Formula & Functional & Remark & Result \\
\hline
CH₃CCHCCH* dissociation to CH₂CCHCCH* + H* on the IrAl(110) surface exposing both Al and Ir & r²SCAN+rVV10//rev-vdW-DF2 & not checked against measurements & energy change of the surface reaction, each species adsorbed on its own 0.08 eV \\
e + LuH₂ → H + LuH+ + 2e (dissociative ionization, gas phase) & r²SCAN-D4//ωB97X-D3(BJ) & not checked against measurements & thermodynamic threshold energy at 0 K 9.09 eV \\